Q: What does GGA-PBEsol give for the band of the antisymmetric deformation of CH3 bonded to C (mixed with the scissor of CH2 bonded to C and N; antisymmetric deformation of CH3 bonded to N; 7 modes per cell) at the reacting site after the step N-H* + Hf(NEtMe)4 → N-Hf(NEtMe)3* + HNEtMe on SiO2(101) (α-cristobalite, 4.9 NH2/nm²) (1.6 nm² supercell) (remark: not checked against measurements; one of several forms of this termination; the product may have lower forms)?
A: The infrared intensity (per cell, field normal to the surface) is 7.1 km/mol.

Task: estimate the GGA-PBEsol result for the band of the rock of CH3 bonded to C (mixed with the C-C stretch of CH3 bonded to C; N-C stretch of CH3 bonded to N; the 3rd highest in wavenumber of 4 such; 2 modes per cell) at the reacting site after the step Hf(NEtMe)4 → Hf(NEtMe)3* + NEtMe* on bare Si(100), with buckled dimers (p(2×2)) (1.2 nm² cell) (remark: not checked against measurements; the product may have lower forms).
Answer: infrared intensity (per cell, field normal to the surface) 15 km/mol